First-principles data

When Sc₃AsSe₂ [Immm] is calculated with DFT (r2SCAN), the ħω_p (intraband, unscreened) is 4.66 eV, the minimum unscreened plasma energy over polarizations is 3.87 eV, the lowest plasmon frequency is 18.08 eV, the solar absorptivity of the opaque material is 54 %, the daylight transmittance of a 10 nm film is 68 % and the spectral width of the hyperbolic regime is 0.00 eV.